Simulation summary

AuIn4As5 (space group Imm2) by DFT (PBEsol) -> formation energy -0.1 eV/atom